Computed values

[rev-vdW-DF2] Al(CH3)2* + NiCl2* -> Al(CH3)2Cl* + NiCl* on Al-terminated NiAl (100) (remark: this method missed its lab check; close to its periodic image, so may depend on the cell's size; further bonds break past the saddle): activation barrier from reactants adsorbed at infinite separation = 0.43 eV
[optB88-vdW//rev-vdW-DF2] surface step NH3* + O* → NH2* + OH* on the Al/Ru-terminated (110) face of RuAl (remark: the same calculation in rev-vdW-DF2 missed its lab check; the barrier may be too low, as DFT didn't follow the whole path): activation barrier from reactants adsorbed at infinite separation = 1.15 eV
[RPBE//rev-vdW-DF2] SiH4* + Cl* → SiH3* + HCl* on Ir(111) predosed to 7.8 Cl per nm², 1.03 nm² of surface per periodic cell (remark: a pose with a barely broken bond is lower; an adsorbed state may be short-lived; only a state on top of the layer, and a chemisorbed one may have been missed; it may split as it lands; the search may have missed a lower arrangement of the layer; only an estimate, as no saddle converged): activation barrier from reactants adsorbed at infinite separation = 0.16 eV
[RPBE//rev-vdW-DF2] the reaction Al(CH3)2Cl2* + Cu* → Al(CH3)Cl2* + Cu(CH3)* on Al/Cu-terminated θ-CuAl2(101) (remark: a lower path, on which other bonds change too, may exist): activation barrier from reactants adsorbed at infinite separation = 0.99 eV
[RPBE//rev-vdW-DF2] MoO2Br2* + B* → MoO2Br* + BBr* on Mo(110) predosed to 23.2 B per nm², 1.12 nm² of surface per periodic cell (remark: a ligand has nearly left the adsorbed molecule): activation barrier from reactants adsorbed at infinite separation = 0.97 eV
[RPBE//rev-vdW-DF2] surface step SiH4* + Cl* → SiH3* + HCl* on the Si-terminated (112) surface of tetragonal MoSi2 with 4.8 pre-adsorbed Cl per nm², 1.24 nm² of surface per periodic cell (remark: the surface itself rearranges; the layer rearranges into a higher form than its reference, and a lower one may exist): activation barrier from reactants adsorbed at infinite separation = 1.70 eV, transition-state energy relative to the separately adsorbed products = 0.95 eV, change in apparent activation energy relative to the clean surface, both measured from the gas phase = 1.19 eV
[r²SCAN+rVV10//rev-vdW-DF2] the reaction NH3* + I* → NH2* + HI* on Al/Cu-terminated η2-CuAl(001) (axes b < c < a) (remark: the same calculation in rev-vdW-DF2 missed its lab check; a lower minimum lies just before the saddle): activation barrier from reactants adsorbed at infinite separation = 2.13 eV
[rev-vdW-DF2] reaction Ni(tmeda)Cl2* + Al(CH3)2Cl* → Ni(tmeda)Cl* + Al(CH3)2Cl2* on Al-terminated Ni2Al3(10-11), tmeda: tetramethylethylenediamine (remark: this method missed its lab check; only an estimate, as no saddle converged; further bonds break past the saddle): activation barrier from reactants adsorbed at infinite separation = 0.38 eV
[optB88-vdW//rev-vdW-DF2] reaction Co(Cp)* + H* → Co* + CpH* on Co/Si-terminated CoSi2(110) (remark: the same calculation in rev-vdW-DF2 missed its lab check; the saddle is only one stage's, and another may be higher; DFT didn't follow the whole path): activation barrier from reactants adsorbed at infinite separation = 0.91 eV
[r²SCAN+rVV10//rev-vdW-DF2] reaction TiF4* + Al* → TiF3* + AlF* on Al-terminated γ-TiAl(110) precovered with 17.5 Al per nm², 1.37 nm² of surface per periodic cell (remark: the same calculation in rev-vdW-DF2 missed its lab check on clean surfaces' barriers; the barrier may be too low, as DFT didn't follow the whole path; the slab's lower magnetic state isn't used): activation barrier from reactants adsorbed at infinite separation = 1.03 eV
[r²SCAN+rVV10//rev-vdW-DF2] the reaction CH2CHCH2* + O* → CH2CCH2* + OH* on Pt(111) (remark: the same calculation in rev-vdW-DF2 missed its lab check): activation barrier from reactants adsorbed at infinite separation = 1.71 eV
[r²SCAN+rVV10//rev-vdW-DF2] reaction SiH4* + Cl* -> SiH3* + HCl* on silicon-terminated NbSi2(10-12) precovered with 9.1 Cl/nm², 1.53 nm² of surface per periodic cell (remark: the same calculation in rev-vdW-DF2 missed its lab check on clean surfaces' barriers; the surface itself rearranges; an adsorbed state may be short-lived; the layer rearranges into a higher form than its reference, and a lower one may exist; the layer has a lower arrangement that the search missed; the barrier may be too high, as the path starts above the reactants' lowest state; the search may have missed a lower arrangement of the layer; may include a further rebuilding of the surface): activation barrier from reactants adsorbed at infinite separation = 3.22 eV
[rev-vdW-DF2] surface step Hf(NH)I3* + H* → Hf(NH)I2* + HI* on the Hf/N-terminated (100) face of HfN (remark: this method missed its lab check; freeing the products takes more than this barrier; a reactant or product has no intact minimum): activation barrier from reactants adsorbed at infinite separation = 2.93 eV
[optB88-vdW//rev-vdW-DF2] surface step Rh(CH2CHCH2)* + O* → Rh(CH2CHCH)* + OH* on the (100) face of rhodium (remark: the same calculation in rev-vdW-DF2 missed its lab check): activation barrier from reactants adsorbed at infinite separation = 1.01 eV
[rev-vdW-DF2] CH3OH* + Cl* → CH3O* + HCl* on Ru(0001) predosed to 5.9 Cl per nm², 1.02 nm² of surface per periodic cell (remark: this method missed its lab check on clean surfaces' barriers; the saddle has no imaginary mode on a rigid slab; the barrier may be too low, as DFT didn't follow the whole path; DFT didn't follow the whole path; the saddle is mainly another motion than the bond's breaking): activation barrier from reactants adsorbed at infinite separation = 1.61 eV, transition-state energy relative to the separately adsorbed products = 0.57 eV
[RPBE//rev-vdW-DF2] the reaction Si3H8* + Cl* → SiH3SiH2SiH2* + HCl* on Ni-terminated δ-Ni2Si(100) (axes b < a < c) precovered with 5.7 Cl per nm², 1.05 nm² cell (remark: an adsorbed state may be short-lived; it may split as it lands; the barrier may be too high, as the path starts above the reactants' lowest state; the layer rearranges into a higher form than its reference, and a lower one may exist; close to its periodic image, so may depend on the cell's size): activation barrier from reactants adsorbed at infinite separation = 2.37 eV
[rev-vdW-DF2] reaction TaF5* + H* -> TaF4* + HF* on aluminum-terminated Al3Ta(110) precovered with 17.2 H/nm², 1.4 nm² of surface per periodic cell (remark: this method missed its lab check on clean surfaces' barriers; the surface itself rearranges; the barrier may be too high, as the path starts above the reactants' lowest state; the layer rearranges into a higher form than its reference, and a lower one may exist; the search may have missed a lower arrangement of the layer; may include a further rebuilding of the surface; only an estimate, as no saddle converged): activation barrier from reactants adsorbed at infinite separation = 4.06 eV
[optB88-vdW//rev-vdW-DF2] the reaction H2* + Cl* → HCl* + H* on Co/Si-terminated CoSi(100) precovered with 8.5 Cl per nm², 1.17 nm² cell (remark: the same calculation in rev-vdW-DF2 missed its lab check on clean surfaces' barriers; the surface itself rearranges; the layer rearranges into a higher form than its reference, and a lower one may exist; the barrier may be too high, as the path starts above the reactants' lowest state): activation barrier from reactants adsorbed at infinite separation = 0.87 eV
[rev-vdW-DF2] reaction TiCp2* + H* → Ti(Cp)* + CpH* on Si-terminated TiSi(210) (axes b < c < a) (remark: this method missed its lab check; the surface itself rearranges; the path may rise further; a lower minimum lies just before the saddle; only an estimate, as no saddle converged): activation barrier from reactants adsorbed at infinite separation = 1.44 eV
[RPBE//rev-vdW-DF2] elementary step *WO2Cl2 + *AlH2 → *AlH2Cl + *WO2Cl on the W(110) surface (remark: a pose with a barely broken bond is lower; an earlier saddle may be higher): activation barrier from reactants adsorbed at infinite separation = 0.00 eV
[optB88-vdW//rev-vdW-DF2] surface step Si2H6* + Cl* → SiH3SiH2* + HCl* on the Si-terminated (112) surface of tetragonal WSi2 with 8.0 pre-adsorbed Cl per nm², 1.24 nm² of surface per periodic cell (remark: the same calculation in rev-vdW-DF2 missed its lab check on clean surfaces' barriers; the surface itself rearranges; the layer rearranges into a lower form than its reference; the layer has a lower arrangement that the search missed; the barrier may be too high, as the path starts above the reactants' lowest state; the layer rearranges into a higher form than its reference, and a lower one may exist; may include a further rebuilding of the surface): activation barrier from reactants adsorbed at infinite separation = 2.29 eV
[rev-vdW-DF2] reaction Ni(dmap)2* + H* → Ni(dmap)* + Hdmap* on Ni/Si-terminated NiSi(111), Hdmap: 1-dimethylamino-2-propanol, dmap: 1-dimethylamino-2-propoxide (remark: this method missed its lab check; the saddle is only one stage's, and another may be higher; the barrier may be far too high, as the path may not begin at the reactant's lowest pose; DFT didn't follow the whole path): activation barrier from reactants adsorbed at infinite separation = 3.20 eV
[rev-vdW-DF2] the reaction ZrBr* + H* → Zr* + HBr* on Al-terminated D023-ZrAl3(110) (remark: this method missed its lab check; a lower minimum lies just before the saddle; the top lies below the separated reactants or products): activation barrier from reactants adsorbed at infinite separation = 2.61 eV
[r²SCAN+rVV10//rev-vdW-DF2] the reaction hfac* + HI* → Hhfac* + I* on Cu(111), Hhfac: hexafluoroacetylacetone (enol), hfac: hexafluoroacetylacetonate (remark: the same calculation in rev-vdW-DF2 missed its lab check; the path may rise further; only an estimate, as no saddle converged): activation barrier from reactants adsorbed at infinite separation = 0.05 eV
[optB88-vdW//rev-vdW-DF2] reaction Sc(Me-amd)3* + H* → Sc(Me-amd)2* + HMe-amd* on Sc/Si-terminated ScSi(010) (axes c < a < b), HMe-amd: N,N'-dimethylacetamidine, Me-amd: N,N'-dimethylacetamidinate (remark: the same calculation in rev-vdW-DF2 missed its lab check; the saddle is only one stage's, and another may be higher; DFT didn't follow the whole path): activation barrier from reactants adsorbed at infinite separation = 1.64 eV
[r²SCAN+rVV10//rev-vdW-DF2] dehydrogenation of H2O2* to OOH* by adsorbed N,N'-dimethylacetamidinate to form the adsorbed amidine on Co(0001), HMe-amd: N,N'-dimethylacetamidine, Me-amd: N,N'-dimethylacetamidinate (remark: the same calculation in rev-vdW-DF2 missed its lab check; a reactant or product has no intact minimum): activation barrier from reactants adsorbed at infinite separation = 0.17 eV